Calculated properties

Compound & Symmetry & Case & Functional & Remark & Result \\
\hline
ZrTi$_{2}$Sn$_{2}$Se$_{10}$ & - & neutral Ti monovacancy in a sheet, 30 atoms/cell & HSEsol & doubtful: the run may have ended in a false, metastable or unconverged electronic or spin state & vacuum work function 6.2 eV \\
LaY2In9 & P4/mmm & Zr substituting for Y, 1 in 4 & DFT (PBEsol) & - & energy of substitution 0.9 eV \\
Bi2S2Se & Immm & (100) surface, 12.2 Å film & DFT (PBEsol) & doubtful: the cells may differ in a second way, such as a distortion that only some of them made, so their differences needn't come from the stated change & computed minimum direct band gap 1.251 eV \\
orthorhombic Zr$_{6}$NbRh$_{5}$ & Immm & (001) facet, 6.9 Å thin film & DFT (PBEsol) & - & D(E) averaged from about 0.2 eV below to about 0.2 eV above E$_{F}$ 0.945 states/eV per atom \\
hexagonal NbMo$_{2}$C$_{3}$ & P$\bar{6}$2c & - & DFT (PBEsol) & - & longitudinal sound speed in the polycrystalline material 8.518 km/s; S-wave velocity of the polycrystalline material 4.902 km/s; Debye characteristic temperature from elastic data 739.6 K \\
trigonal ThCu$_{2}$P$_{2}$ & P$\bar{3}$m1 & (11$\bar{2}$0) facet, 4.0 Å thin film & SevenNet-l3i5 (machine-learned potential) & - & surface formation energy 0.9 J/m2 \\
TiMoReS$_{6}$ & - & neutral S monovacancy (next to 2 Mo and 1 Ti) in a sheet, 27 atoms/cell & r2SCAN meta-GGA & - & vacuum work function 5.5 eV \\
rhombohedral Zn$_{4}$SSe$_{2}$Te & R3m & (11$\bar{2}$0) facet, 6.0 Å thin film & DFT (PBEsol) & - & electron affinity 3.7 eV \\
PbGeSi3 & Imm2 & - & DFT (PBEsol) & - & computed energy gap 0.0 eV \\
rhombohedral Ca$_{4}$Ag$_{3}$Ge & R$\bar{3}$m & neutral antisite Ge on the Ca sublattice (8-fold site), 32 atoms/cell & DFT-LDA & - & D(E) averaged from about 0.4 eV below to about 0.4 eV above E$_{F}$ 0.423 states/eV per atom \\
monoclinic La$_{4}$PtSeS$_{2}$ & P2/m & Br incorporated on the S sublattice (site 1 of 2), substituted fraction x = 1/8 & AM05 & doubtful: it includes the strain energy of another functional's geometry & energy of substitution 1.3 eV \\
Bi3Te2S & P-3m1 & Au substituting for Bi (next to 3 S), 1 in 18 & optB88-vdW+U+SOC & - & computed highest occupied to lowest unoccupied eigenvalue gap 0.000 eV \\
tetragonal Dy$_{2}$CuGa & P4/mmm & - & HSE06 hybrid DFT & not the ground state & computed energy gap 0.0 eV \\
tetragonal YZrCu$_{4}$Si$_{4}$ & P4/mmm & Fe incorporated on the Cu sublattice, doped with 12.5% iron & HSE12s & doubtful & total spin moment m$_{s}$ of the cell 2.233 μB \\
hexagonal La$_{2}$RhSi$_{3}$ & P6/mmm & - & HSE06 hybrid DFT & - & D(E) averaged from about 0.4 eV below to about 0.4 eV above E$_{F}$ 0.356 states/eV per atom \\
Zr3Nb2N5 & C2/m & neutral H interstitial, 30-atom cell & DFT (PBEsol) & - & D(E) averaged from about 0.4 eV below to about 0.4 eV above E$_{F}$ 0.320 states/eV per atom \\
trigonal La$_{3}$Ir$_{2}$PtSn$_{3}$ & P31m & Bi incorporated on the Sn sublattice, substituted fraction x = 1/9 & PET-MAD-S 1.6 (machine-learned potential) & - & energy of substitution 0.4 eV \\
Sr2BiF2 & - & (101) film, about 8 Å thick (on the ordered crystal's own axes) & MS1 & - & D(E) averaged from about 0.2 eV below to about 0.2 eV above E$_{F}$ 0.254 states/eV per atom \\
Mg6In2N & P4/mmm & neutral Ne interstitial, 36-atom cell & SCAN+rVV10 & - & D(E) averaged from about 0.4 eV below to about 0.4 eV above E$_{F}$ 0.313 states/eV per atom \\
hexagonal ErNiAl & P$\bar{6}$2m & - & DFT (PBEsol) & - & D(E) averaged from about 0.2 eV below to about 0.2 eV above E$_{F}$ 1.980 states/eV per atom; spin polarization near the Fermi level -67.00 %; largest on-site spin moment 2.585 μB \\
Zr5Al4 & P63/mcm & In substituting for Al (13-fold site), 1 in 16 & r2SCAN meta-GGA & - & a-axis length 8.462 angstrom; cell length c 5.809 angstrom; ⟨d$_{NN}$⟩ (dopant site, 13-fold coordination) 3.191 angstrom; ΔV/V (per-atom volumes) 0.953 % \\
tetragonal MnPdGa$_{2}$ & P4/mmm & (110) facet, 3.9 Å thin film & r2SCAN meta-GGA & - & vacuum work function 4.6 eV \\
hexagonal CaZnSn & P6$_{3}$mc & (10$\bar{1}$0) facet, 8.0 Å thin film & HSE06 hybrid DFT & - & D(E) averaged from about 0.2 eV below to about 0.2 eV above E$_{F}$ 0.453 states/eV per atom \\
monoclinic HfPtS$_{4}$ & C2/m & sheet, 1L & PET-MAD-S 1.6+D3(BJ) (machine-learned potential) & - & cleavage energy E$_{cl}$ 0.4 J/m2 \\
cubic Co$_{2}$AlGe & Fm$\bar{3}$m & neutral antisite Ge on the Al sublattice, 32-atom supercell, referenced to the pure elements & r2SCAN meta-GGA & - & defect formation energy 1.4 eV \\
monoclinic CrPO$_{5}$ & Cc & Mo incorporated on the Cr sublattice, substituted fraction x = 1/4 & DFT (PBEsol) & doubtful & computed maximum gap around the Fermi energy 0.603 eV \\
monoclinic Ru$_{2}$Co$_{2}$NiSi$_{10}$ & C2/m & (100) facet, 9.1 Å thin film & DFT (PBEsol) & - & D(E) averaged from about 0.2 eV below to about 0.2 eV above E$_{F}$ 0.440 states/eV per atom \\
hexagonal LaRu$_{2}$Ga$_{3}$ & P6/mmm & neutral La monovacancy, 36-atom supercell, referenced to the pure elements & r²SCAN+SOC & - & defect formation energy 3.6 eV \\
In$_{8}$Te$_{2}$Se$_{3}$S$_{3}$ & - & sheet & HSEsol & doubtful & ionization potential (IP) 6.0 eV \\
tetragonal BaCrO$_{4}$ & I4$_{1}$/amd & (110) facet, 11.1 Å thin film & HSE06 hybrid DFT & - & average nearest-neighbor distance 1.810 angstrom; geometric slab thickness excluding atomic radii 10.20 angstrom; shortest interatomic distance 1.615 angstrom \\
rhombohedral Hf$_{3}$TiAl$_{8}$ & R3m & Nb incorporated on the Hf sublattice (next to 12 Al, 1 Hf and 3 Ti), substituted fraction x = 1/12 & TM & doubtful: it includes the strain energy of another functional's geometry & energy of substitution 0.5 eV \\
orthorhombic Sr$_{2}$SiO$_{4}$ & Fddd & - & MACE-MPA-0 (machine-learned potential) & - & volume per atom 16 A^3/atom \\